crystal  space group  system  method  remark  result
TiAlBr5Cl  P1  -  PBEsol  -  density of states within about 0.4 eV of the Fermi level 0.441 states/eV per atom; spin polarisation near the Fermi level 90.44 %; largest spin moment on one atom 0.817 μB
In3Ga2As2Sb3(1 0 0) surface  I-4m2  4.4 Å thick film  r2SCAN  -  electron affinity 4.16 eV
PtCu3 intermetallic  C2/m  V_Cu^0 defect (site 2 of 3), Cu-rich limit, 32-atom supercell  SOGGA  doubtful: it includes the strain energy of another functional's geometry  formation energy 1.67 eV
Zr6AuBi2  P31m  Sc substituting for Zr (11-fold site), 1 in 18  WC  -  density of states within about 0.4 eV of the Fermi level 0.808 states/eV per atom
Sr5Bi3O  Fmmm  neutral Sr-on-Bi antisite (site 1 of 3), 36-atom cell  HISS  doubtful: the average over energy may be far from the value at the Fermi level itself, and can even change the other way  density of states within about 0.4 eV of the Fermi level 0.181 states/eV per atom
Ra2PbTeO6  Fm-3m  -  r2SCAN  -  mean electron effective mass 0.37 electron masses
MnFe4Ni intermetallic  Amm2  (0 1 0)-oriented surface, 4.2 Å thick film  PBEsol  doubtful  surface energy 2.68 J/m²
Sn6CuAg5 intermetallic  R-3  -  PET-MAD-S 1.6 (machine-learned potential)  -  shear modulus (Hill average) 11.66 GPa; Young's modulus (Hill average) 32.97 GPa; highest zone-centre vibration of the computed cell 188.1 cm⁻¹; Poisson's ratio (Hill average) 0.414; longitudinal speed of sound in a polycrystal 3.134 km/s; transverse speed of sound in a polycrystal 1.201 km/s
Al2S2Se  I41md  V_S^0 defect, pure-element reservoirs, 40-atom supercell  r2SCAN  -  formation energy 3.90 eV
PdAu2Zn5  C2/m  In substituting for Pd, 1 in 4  N12  -  density of states within about 0.4 eV of the Fermi level 0.234 states/eV per atom
Ta3WIr4 intermetallic  Pmmm  Cu_Ir defect (next to 4 Ir and 8 Ta), 1-in-16 replacement  r2SCAN  -  density of states within about 0.4 eV of the Fermi level 0.586 states/eV per atom
W2Mo4NbCrC8  Cm  -  PBEsol  -  density of states within about 0.4 eV of the Fermi level 0.322 states/eV per atom; energy of mixing from WMo2CrC4 and WMo2NbC4 in the Imm2 structure 4.748 meV/atom
rocksalt cadmium monosulfide  Fm-3m  Gd_Cd defect, 1-in-16 replacement  HSE06  doubtful: it includes the strain energy of another functional's geometry  substitution energy -3.59 eV
Zr4GaPN2  P-6m2  V_P^0 defect, pure-element reservoirs, 32-atom supercell  r2SCAN+SOC  -  formation energy 3.18 eV
Ga4Se3S2  C2/m  -  HSE06  doubtful: it includes the strain energy of another functional's geometry  formation energy -0.48 eV per atom
ScTaRuFe intermetallic  F-43m  (1 1 0)-oriented surface, 6.6 Å thick film  PBEsol  -  density of states within about 0.2 eV of the Fermi level 1.020 states/eV per atom; spin polarisation near the Fermi level -32.28 %; largest spin moment on one atom 1.371 μB